a SrHfO₃ (010)/Te (101̄0) stack was studied in r2SCAN+rVV10 with HSE06 band edges, where its valence band offset (SrHfO₃ relative to Te) equals -2.50 eV and its conduction band offset (SrHfO₃ relative to Te) equals 2.83 eV.